DFT results

| crystal | space group | system | method | remark | result |
|---|---|---|---|---|---|
| TaNi7 | P-6m2 | neutral Ni vacancy (site 2 of 3), 24-atom cell | HSEsol | - | DOS within ~0.4 eV of EF 0.673 states/eV per atom |
| Zn2Mg2BaGe2 | R-3m, no. 166 | Sb incorporated on the Ge sublattice, on 1 of 8 sublattice sites | r²SCAN | - | DOS within ~0.4 eV of EF 0.204 states/eV per atom |
| Pb2V3Ti3O | P1, no. 1 | - | r²SCAN-L | - | DOS within ~0.4 eV of EF 0.754 states/eV per atom |
| Sn4ZnRh2 | R-3m, no. 166 | neutral interstitial Sn, 28-atom supercell | GGA-PBEsol | - | DOS within ~0.4 eV of EF 0.392 states/eV per atom |
| GaMg | P-6m2, no. 187 | In incorporated on the Ga sublattice, on 1 of 18 sublattice sites | r²SCAN+rVV10 | doubtful | DOS within ~0.4 eV of EF 0.317 states/eV per atom |
| Ga2ZnAgSc4 | R-3m, no. 166 | neutral Sc-on-Ga antisite defect, 32-atom supercell | DFT-LDA | - | DOS within ~0.4 eV of EF 1.001 states/eV per atom |
| ZrCo3B2 | R-3m | Hf substituting for Zr (site 1 of 2), 1 in 6 | r²SCAN+SOC | - | DOS within ~0.4 eV of EF 0.490 states/eV per atom |
| CuEuSb | P6_3/mmc, no. 194 | neutral Sb-on-Cu antisite defect, 24-atom supercell | r²SCAN | doubtful: the average over energy may be far from the value at the Fermi level itself, and can even change the other way | DOS within ~0.4 eV of EF 1.680 states/eV per atom; spin polarisation of the electronic states near the Fermi level 93.38 % |
| Ir3PuB2 | P6/mmm, no. 191 | - | MS-B86bl | - | DOS within ~0.4 eV of EF 0.942 states/eV per atom; spin polarisation of the electronic states near the Fermi level 79.17 %; largest single-site spin moment (m_max) 5.203 Bohr magnetons |
| Ir6HfSi4 | P-6m2, no. 187 | neutral Hf-on-Ir antisite defect (11-fold site), 33-atom supercell | GGA-PBEsol | - | DOS within ~0.4 eV of EF 0.368 states/eV per atom |
| Al4Pd2Sc3 | P-6, no. 174 | - | DFT-LDA | - | DOS within ~0.4 eV of EF 0.459 states/eV per atom |
| IrTiSc | P31m, no. 157 | - | rev-vdW-DF2 | - | DOS within ~0.4 eV of EF 1.066 states/eV per atom |
| Mg4La3Ag4 | Immm | - | TASK | - | DOS within ~0.4 eV of EF 0.720 states/eV per atom |
| AgRu4MoNb2 | P4/mmm, no. 123 | neutral Ag vacancy defect, 32-atom supercell | GGA-PBEsol | - | DOS within ~0.4 eV of EF 0.788 states/eV per atom |
| Al9CoRuMo | R3, no. 146 | Ni incorporated on the Co sublattice, on 1 of 4 sublattice sites | r²SCAN+rVV10 | - | DOS within ~0.4 eV of EF 0.269 states/eV per atom; spin polarisation of the electronic states near the Fermi level -20.55 %; largest single-site spin moment (m_max) 1.317 Bohr magnetons |
| ordered CoAs0.25Sb0.75 | Pmm2, no. 25 | neutral Co-on-Sb antisite defect (site 2 of 3), 32-atom supercell | MS1 | - | DOS within ~0.4 eV of EF 0.480 states/eV per atom; spin polarisation of the electronic states near the Fermi level 10.99 %; total spin moment per cell 10.76 Bohr magnetons; largest single-site spin moment (m_max) 2.007 Bohr magnetons |